Computed values

Diffusion of interstitial K in monoclinic gallium oxide (path: the lowest for long-range travel along one line, charge +1) was studied in DFT (PBEsol) (remark: a rival form or path lies close; not checked against measurements), where its migration volume (positive if pressure raises the barrier) equals 0.5 Å³, its slope of the migration barrier with tensile biaxial strain in the (001) plane equals -230 meV/% and its slope of the migration barrier with tensile strain under uniaxial stress along [100] equals -87 meV/%. Within scalar-relativistic PBE0, the O + In system (two neutral atoms in free space) (lowest electronic state found, relative to the separated-atom limit) (remark: not checked against measurements) is found to have an interaction energy (0.2 Å apart) of 7379.0 eV, an interaction energy (0.25 Å apart) of 4561.7 eV, an interaction energy (0.3 Å apart) of 2983.2 eV, an interaction energy (0.35 Å apart) of 2058.4 eV, an interaction energy (0.4 Å apart) of 1481.0 eV and an interaction energy (0.45 Å apart) of 1086.0 eV. Within scalar-relativistic MP2, an isolated pair of neutral Ca and Sc atoms (lowest electronic state found, head-on collision, by centre-of-mass energy) (remark: not checked against measurements) is found to have a distance of closest approach (at 3000 eV) of 0.3167 Å. Within DFT (r2SCAN), diffusion of interstitial Ge in α-alumina (#167) (path: the lowest for long-range travel within one plane, charge 0) (remark: not checked against measurements) is found to have a lowest principal value of the saddle's elastic dipole less the ground state's orientation average (positive if it expands the crystal) of -7.4 eV, a middle principal value of the saddle's elastic dipole less the ground state's orientation average (positive if it expands the crystal) of 9.2 eV and a highest principal value of the saddle's elastic dipole less the ground state's orientation average (positive if it expands the crystal) of 26.1 eV. Tetrakis(dimethylamido)hafnium adsorbed on a full inhibitor layer of pyridine (bound by pyridine → pyridine*; 2.5 per nm²), less one molecule per cell, on clean Ru(0001) (in-plane cell area 1.57 nm²) was studied in transition-state theory on optB88-vdW//r2SCAN+rVV10 (remark: not checked against measurements; with estimated vibrations), where its Arrhenius activation energy of molecular desorption (250 °C) equals 1.16 eV, its log10 of the rate constant of molecular desorption in s⁻¹ (150 °C) equals 5.3, its log10 of the rate constant of molecular desorption in s⁻¹ (250 °C) equals 8.0 and its log10 of the rate constant of molecular desorption in s⁻¹ (350 °C) equals 9.7. The reaction Si-Si + H2O → Si-OH + H-Si of one molecule with one Si-Si bond in hydrogenated amorphous silicon carbide (SiC:H) with 42% H (modelled as Si40C44H60) (at one 2.49 Å bond picked for a low product, with the attacked Si bonded to 1 H, 2 C and 1 Si, and the leaving Si to 3 C and 1 Si at angles of 98°, 107° and 135° to the bond) was studied in r2SCAN+rVV10 (remark: barely checked against measurements; the glass is a bond-switching model; probably about 0.2 eV too low, to judge by coupled cluster on molecules), where its transition-state energy (relative to the free gas and the empty glass) equals 1.62 eV and its activation barrier (from the molecule's lowest state beside the bond) equals 1.91 eV. Within harmonic transition-state theory on RPBE//rev-vdW-DF2, BHOC(CH3)(CHC(CH3)(O))(ads) → BOC(CH3)(CHC(CH3)(O))(ads) + H(ads) on Cu(111) is found to have a log10 of the forward rate constant in s⁻¹ (200 °C) of 12.1, a log10 of the forward rate constant in s⁻¹ (300 °C) of 12.4, a log10 of the forward rate constant in s⁻¹ (400 °C) of 12.5 and a log10 of the backward rate constant in s⁻¹ (300 °C, per site at unit coverages) of 9.3. an isolated pair of neutral He and B atoms (lowest electronic state found, relative to the separate atoms) was studied in scalar-relativistic ωB97M-V (remark: not checked against measurements), where its interaction energy (2 Å apart) equals 0.240 eV, its interaction energy (2.2 Å apart) equals 0.121 eV, its interaction energy (2.4 Å apart) equals 0.056 eV and its interaction energy (2.6 Å apart) equals 0.023 eV. Within DFT (r2SCAN), titanium disilicide (TiSi2) (#70) (C54 cell with b < a < c, [011] tension with full relaxation of lateral and shear stresses) (remark: past the first instability in r2SCAN) is found to have a stiffness of the softest long-wavelength acoustic wave (at 12.5% tensile strain) of -5.0 GPa and a stiffness of the softest long-wavelength acoustic wave (at 15% tensile strain) of -223.1 GPa. interstitial N at the coincidence interface of C54 TiSi2(001) with Si-terminated 3C-SiC(111) (one solute atom per 0.59 nm², matched at 3:7 surface cells, rotated by 10.7°, SiC strained by 1.6% and 1%, with a the shortest axis and c the longest) was studied in RPBE (remark: the same calculation in r2SCAN missed its lab check; an idealized interface, with no sites tried inside the SiC), where its Rice-Wang change in the work of separation per solute atom (negative if embrittling) (solute on the TiSi2 fracture surface) equals 0.15 eV. gas-phase MoO2(NH2)⁺ production via e⁻ + MoO2(NH2)2 → MoO2(NH2)⁺ + NH2 + 2e⁻ was studied in ωB97M-V//ωB97X-D3(BJ) (remark: not checked against measurements), where its thermochemical threshold energy at 0 K equals 12.33 eV. Within DFT (r2SCAN), an O atom (bonded to 1 In, 1 Ga and 2 Zn; to 1 In, 1 Ga and 1 Zn without the defect; 2.80 Å from the defect) at interstitial H (charge -1; as H on metal; nearest metals Zn at 1.6 Å, Ga at 1.8 Å, Zn at 2.8 Å, Zn at 2.9 Å and Ga at 2.9 Å) in amorphous multicomponent oxide with In, Ga and Zn cations in a mole ratio of 1:3:2 (remark: such values missed their lab check; a learned potential made the glass; usually not the lowest form at this charge) is found to have a quadrupole coupling C_Q of ¹⁷O of -2.33 MHz and a field-gradient asymmetry η of 0.66. Within r2SCAN+rVV10//rev-vdW-DF2, the elementary step AlH2(N(CH3)2)* → AlH(N(CH3)2)* + H* over the Al/Rh-terminated RhAl(110) slab (remark: this method puts whole depositions too far uphill) is found to have a reaction energy (each species adsorbed separately) of -0.11 eV. Within HSE06-D3//r2SCAN+rVV10, SiMe3Cl adsorbed on fluorinated bixbyite In2O3(111), with 3.4 bridging F per nm² (non-dissociative adsorption, θ = 0.56 nm⁻²) (remark: not checked against measurements; at best metastable, as a reacted form is lower in r2SCAN+rVV10) is found to have an adsorption energy (negative if bound) of -1.01 eV. Within DD-r2SCAN, interstitial H (H_{i}) in monoclinic hafnium oxide (#14) (M_tot = 0 μ_B at q = +1, M_tot = 1 μ_B at q = 0, metastable state at q = 0) (remark: one charge is never the lowest (negative U); the host also self-traps holes; such values missed their lab check) is found to have an emission width at 0 K (hole capture at charge 0) of 0.55 eV. Within r2SCAN+rVV10, a C atom (bonded to H, C and S, and to Si of the surface) of intact adsorbed thiophene on bare NiSi(010), in the setting Pnma, whose b is the shortest axis (coverage 0.89 per nm²) (remark: the thin slab distorts; the surface is metastable, as it has a lower form) is found to have a bond length C-H of 1.09 Å, a bond length C-C of 1.56 Å, a bond length C-S of 1.86 Å, a bond length C-Si (to the surface) of 1.95 Å and a height above the adsorbate-free surface's top heavy atom of 1.7 Å.